{"compound": "bixbyite yttria", "system": "O_i center, charge -1, spin 1/2, about C1 symmetry, nucleus: Y with 7 O at 2.26 to 2.38 Å, 2.26 Å from the atom with the most spin, mean of 2 alike", "method": "hybrid DFT (HSE06)", "remark": "this charge is never the stable one; the isotropic part lacks core polarization", "smallest-magnitude principal value of the ⁸⁹Y hyperfine tensor [MHz]": 6.20, "⁸⁹Y HFC principal value (middle in magnitude) [MHz]": 7.86, "largest-magnitude principal component of A(⁸⁹Y) [MHz]": 8.27}